{"compound": "gas-phase dissociative ionization e⁻ + YH(OEt)2 → YH(OEt)⁺ + OEt + 2 e⁻", "method": "CCSD(T)//ωB97X-D3(BJ)", "remark": "not checked against measurements; a structure keeps a stray imaginary mode", "minimum energy thermochemically required for the reaction at 0 K [eV]": 10.73}
{"compound": "the gas-phase dissociative electron attachment e⁻ + La(OH)(OEt)2 → La(OH)(OEt)⁻ + OEt", "method": "PBE0-D3(BJ)//ωB97X-D3(BJ)", "remark": "not checked against measurements; a structure keeps a stray imaginary mode", "minimum energy thermochemically required for the reaction at 0 K [eV]": 3.86}
{"compound": "gas-phase dissociative electron attachment e⁻ + PH(NEt2)2 → PH(NEt2) + NEt2⁻", "method": "B2GP-PLYP-D3(BJ)//ωB97X-D3(BJ)", "remark": "not checked against measurements", "minimum energy thermochemically required for the reaction at 0 K [eV]": 2.09}
{"compound": "gas-phase dissociative ionization e⁻ + Co(CO)(NO)(NMe3) → Co(CO)(NO) + NMe3⁺ + 2 e⁻", "method": "B2GP-PLYP-D3(BJ)//ωB97X-D3(BJ)", "remark": "not checked against measurements", "minimum energy thermochemically required for the reaction at 0 K [eV]": 8.53}
{"compound": "the gas-phase dissociative ionization e⁻ + ZrCp(NMe2) → Zr(NMe2)⁺ (rearranged) + Cp + 2 e⁻", "method": "CCSD(T)//ωB97X-D3(BJ)", "remark": "not checked against measurements", "minimum energy thermochemically required for the reaction at 0 K [eV]": 10.28}
{"compound": "gas-phase ion-pair formation e⁻ + C2F5CH=CH2 → C2F5⁻ + C2H3⁺ + e⁻", "system": "parent molecule: 3,3,4,4,4-pentafluoro-1-butene", "method": "CCSD(T)//ωB97X-D3(BJ)", "remark": "not checked against measurements", "minimum energy thermochemically required for the reaction at 0 K [eV]": 11.28}
{"compound": "the gas-phase dissociative ionization e⁻ + Co(CF3)(CO)4 → Co(CF3)(CO)3 + CO⁺ + 2 e⁻", "method": "PBE0-D3(BJ)//ωB97X-D3(BJ)", "remark": "not checked against measurements; a ground state's spin is unsure", "minimum energy thermochemically required for the reaction at 0 K [eV]": 15.33}
{"compound": "gas-phase ion-pair formation e⁻ + MnCp(CO)(OH2) → MnCp(OH2)⁻ (as loosely held pieces) + CO⁺ + e⁻", "method": "B2GP-PLYP-D3(BJ)//ωB97X-D3(BJ)", "remark": "not checked against measurements; a ground state's spin is unsure; spin-contaminated", "minimum energy thermochemically required for the reaction at 0 K [eV]": 13.58}
{"compound": "gas-phase dissociative ionization of MoF₅[N(SiMe3)2] by electron impact into MoF₅⁺, neutral N(SiMe3)2 and 2 electrons", "system": "hmds: bis(trimethylsilyl)amido", "method": "ωB97M-V//ωB97X-D3(BJ)", "remark": "not checked against measurements", "minimum energy thermochemically required for the reaction at 0 K [eV]": 12.55}
{"compound": "gas-phase dissociative electron attachment e⁻ + BMe2(tBu) → BMe(tBu) + CH3⁻", "method": "B2GP-PLYP-D3(BJ)//ωB97X-D3(BJ)", "remark": "not checked against measurements", "minimum energy thermochemically required for the reaction at 0 K [eV]": 4.36}
{"compound": "the gas-phase dissociative electron attachment e⁻ + SeCl(NEt2) → SeCl + NEt2⁻", "method": "B2GP-PLYP-D3(BJ)//ωB97X-D3(BJ)", "remark": "not checked against measurements", "minimum energy thermochemically required for the reaction at 0 K [eV]": 1.69}
{"compound": "gas-phase electron-impact dissociative ionization of Y(iPr)Cl₂ to YCl₂ + iPr⁺ + 2 e⁻", "method": "B2GP-PLYP-D3(BJ)//ωB97X-D3(BJ)", "remark": "not checked against measurements", "minimum energy thermochemically required for the reaction at 0 K [eV]": 9.88}
{"compound": "gas-phase dissociative electron attachment e⁻ + ScH(NEtMe)2 → ScH(NEtMe) + NEtMe⁻", "method": "PBE0-D3(BJ)//ωB97X-D3(BJ)", "remark": "not checked against measurements", "minimum energy thermochemically required for the reaction at 0 K [eV]": 3.17}
{"compound": "gas-phase dissociative ionization e⁻ + Ti(MeCp)H3 → Ti(MeCp)H2⁺ (rearranged) + H + 2 e⁻", "method": "PBE0-D3(BJ)//ωB97X-D3(BJ)", "remark": "not checked against measurements", "minimum energy thermochemically required for the reaction at 0 K [eV]": 8.46}
{"compound": "gas-phase DEA reaction MoFCl₅ + e⁻ → MoFCl₄⁻ + Cl", "method": "CCSD(T)//ωB97X-D3(BJ)", "remark": "not checked against measurements; a large triples correction", "minimum energy thermochemically required for the reaction at 0 K [eV]": -2.75}
{"compound": "gas-phase dissociative electron attachment e⁻ + NbPhCl4 → NbPhCl3 + Cl⁻", "method": "r2SCAN-D4//ωB97X-D3(BJ)", "remark": "not checked against measurements", "minimum energy thermochemically required for the reaction at 0 K [eV]": -0.23}